Task: estimate the LDA result for InSc$_4$N$_5$ in C2/m.
Answer: directionally averaged hole effective mass (harmonic mean) 0.515 m_0

Q: What does LAK give for TaSbO$_5$ in I4mm (at 10 GPa) (remark: doubtful)?
A: The directionally averaged hole effective mass (harmonic mean) is 1.463 m_0.